Formula; Symmetry; Theory; Remark; Density [g/cm³]
Sr2Pt3AuSb4; P-4m2; r2SCAN; -; 10
Au₄CaLa; I4̄m2; r2SCAN; elastically unstable; 10.9